First-principles data

We ran r²SCAN on La3BiO6 (R-3) and found that its rate of change of the top mode's frequency with pressure is 5.4 cm-1/GPa, its mode Grüneisen parameter γ of the highest optical phonon is 1.25, its minimum mode Grüneisen parameter γ_min (ω ≥ 50 cm-1) is 0.8 and its B is 120 GPa.